Ni(tmeda)Cl2 adsorbed on Ni/Si-terminated NiSi(111), tmeda: tetramethylethylenediamine by optB88-vdW//rev-vdW-DF2 (remark: the same calculation in rev-vdW-DF2 missed its lab check) => adsorption energy ΔE_ads (exothermic negative) -2.35 eV, E_form (ref. Ni(s), CH4(g), NH3(g), HCl(g), H2(g)) 2.52 eV
MoCl5 on Si-terminated tetragonal MoSi2(112) with 7.3 preadsorbed H atoms per nm², surface cell area 1.24 nm² by optB88-vdW//rev-vdW-DF2 (remark: the same calculation in rev-vdW-DF2 missed its lab check on clean surfaces; the layer rearranges into a higher form than its reference, and a lower one may exist; it may split as it lands) => adsorption energy ΔE_ads (exothermic negative) -2.36 eV
SiCl3I adsorbed on Si/Ti-terminated C54-TiSi2(131) (axes a < b < c) by r2SCAN+rVV10//rev-vdW-DF2 (remark: the same calculation in rev-vdW-DF2 missed its lab check; an adsorbate has partly split; some starts fell apart, so it may be short-lived) => adsorption energy ΔE_ads (exothermic negative) -2.11 eV, formation energy (gas-phase reference states: HCl, SiH4, HI, H2) -5.25 eV
amorphous HfO2 bearing 6.7 OH per nm², with adsorbed MoOCl4, molecular adsorbate, areal density 0.84 nm⁻² by RPBE-D3//r2SCAN+rVV10 (remark: not checked against measurements; one small patch, and a learned potential made the glass; at best metastable, as a reacted form is lower in r2SCAN+rVV10; a bond of the surface opens) => adsorbate binding energy E_b (more negative = stronger binding) -1.57 eV
CH3(ads) on Rh(111) by rev-vdW-DF2 (remark: this method missed its lab check) => adsorption energy ΔE_ads (exothermic negative) -2.13 eV, formation energy (reference species: CH4(g), H2(g)) 0.33 eV
SiH2Cl2 adsorbed on chlorinated rutile TiO2(110), with 2.6 terminal Cl and 2.6 bridging Cl per nm², coverage 0.87 per nm², intact by RPBE-D3//r2SCAN+rVV10 (remark: not checked against measurements; depends on the slab's thickness; at best metastable, as a reacted form is lower in r2SCAN+rVV10) => adsorbate binding energy E_b (more negative = stronger binding) -0.56 eV
AlMe2Cl on clean Ag(111), molecular adsorbate, areal density 0.87 nm⁻² by rev-vdW-DF2 (remark: the same calculation in r2SCAN+rVV10 missed its lab check; counts from the monomer, though the vapour can be largely dimers) => adsorbate binding energy E_b (more negative = stronger binding) -0.77 eV
SiCl4 adsorbed on Si(100)-(2×1), with one H on each dimer atom, coverage 0.85 per nm², intact by RPA+rSE@PBEsol//r2SCAN+rVV10 (remark: not checked against measurements) => adsorbate binding energy E_b (more negative = stronger binding) -0.32 eV
B2H6 adsorbed on an isolated graphene sheet, molecular adsorbate, areal density 0.77 nm⁻² by r2SCAN+rVV10 (remark: not checked against measurements) => adsorbate binding energy E_b (more negative = stronger binding) -0.24 eV
TiCl4 adsorbed on bare AlN(10-10), coverage 1.08 per nm², intact by ωB97M-V//r2SCAN+rVV10 (remark: not checked against measurements; partly dissociated, with a bond stretched by over 18%) => adsorbate binding energy E_b (more negative = stronger binding) -4.81 eV
NH3 adsorbate on 4H-SiC(000-1) with a complete C–H termination layer, molecular adsorbate, areal density 1.02 nm⁻² by RPA+rSE@PBEsol//r2SCAN+rVV10 (remark: not checked against measurements) => adsorbate binding energy E_b (more negative = stronger binding) -0.13 eV
atomic Br on hydroxylated monoclinic ZrO2(-111) bearing 4.5 bridging OH per square nanometre, coverage of 0.75 nm⁻² by RPBE-D3//r2SCAN+rVV10 (remark: not checked against measurements) => adsorbate binding energy E_b (more negative = stronger binding) -0.96 eV, adsorption energy with respect to 1/2 Br2(g) 0.16 eV
CH4 adsorbed on bare Pd(111), coverage 0.95 per nm², intact by r2SCAN+rVV10 (remark: this method missed its lab check) => adsorbate binding energy E_b (more negative = stronger binding) -0.25 eV
O adsorbed on the clean a-Al2O3 surface, coverage of 0.90 nm⁻² by ωB97M-V//r2SCAN+rVV10 (remark: not checked against measurements; one small patch, and a learned potential made the glass) => adsorbate binding energy E_b (more negative = stronger binding) -2.14 eV, adsorption energy with respect to 1/2 O2(g) 0.54 eV
Si2H6 adsorbed on the CO-precovered Si-terminated CoSi2(111) surface (3.6 CO/nm²), surface cell area 1.12 nm² by RPBE//rev-vdW-DF2 (remark: the same calculation in rev-vdW-DF2 missed its lab check on clean surfaces) => adsorption energy ΔE_ads (exothermic negative) 0.20 eV, E_ads − E_ads(clean surface), positive if weaker 0.01 eV
CH3C(CH2)CH3(ads) on Ir(111) by r2SCAN+rVV10//rev-vdW-DF2 (remark: the same calculation in rev-vdW-DF2 missed its lab check) => adsorption energy ΔE_ads (exothermic negative) -1.56 eV, formation energy (reference species: CH4(g), H2(g)) 2.14 eV